First-principles data

Within mBJ, hexagonal cadmium telluride (space group P6$_3$mc) is found to have an electron effective mass m* of 0.15 mₑ. Measurements on CdTe (F-43m) find an electron mass of 0.11 m_e (density-of-states).
CdNa$_6$Br$_8$ (space group Fm-3m) (on the lattice of Na6CdCl8) was studied in DFT-LDA, where its electron effective mass m* equals 0.35 mₑ.
A sheet of ScCl3 (on the lattice of FeCl3) was studied in DFT-LDA, where its electron effective mass m* equals 1.04 mₑ.
GaBO2S (space group Ima2) (+3.6% shear strain between [010] and [001]) was studied in r²SCAN, where its electron effective mass m* equals 0.36 mₑ.
Pb2SnI6 (space group P3m1) (+1.5% biaxial strain in the (0001) plane) was studied in MS2, where its electron effective mass m* equals 0.42 mₑ.
PbMnI4 (space group R-3m) was studied in PBE+D3(BJ), where its electron effective mass m* equals 1.56 mₑ.
Ga$_3$InSe$_2$S$_2$ (space group P3m1) (+2% uniaxial strain along [11-20], other dimensions held) was studied in DFT-LDA, where its electron effective mass m* equals 0.11 mₑ.
Within GGA-PBEsol, rock-salt silver bromide (space group Fm-3m) (-0.5% biaxial strain in the (111) plane) is found to have an electron effective mass m* of 0.18 mₑ. In experiments on unstrained AgBr (rocksalt, Fm-3m), the electron mass is 0.288 m_e (polaron mass, cyclotron resonance).